Simulation summary

At the r2SCAN level, an O atom (bonded to 3 In and 1 Ga; 3.12 Å from the defect) at an O vacancy (charge +2; the missing O was bonded to 1 In, 1 Ga and 1 Zn; nearest metals In at 2.5 Å, Zn at 2.7 Å, Ga at 2.8 Å, Zn at 3.0 Å and In at 3.1 Å) in amorphous InGaZnO4 of low density (5.24 g/cm³) (remark: not checked against measurements; a learned potential made the glass; without the cell's charged background, about 0.2 eV higher per unit of positive charge; with the core hole its sign may differ) shows an initial-state ΔBE(O 1s) vs. the O mean in the defect-free film of 0.73 eV and an initial-state contribution to the O 1s binding energy shift, referenced to the same atom with no defect present of 0.38 eV.